In<sub>4</sub>CuO<sub>7</sub> in C2/m by r²SCAN → mean first-shell distance at the In site 2.227 Å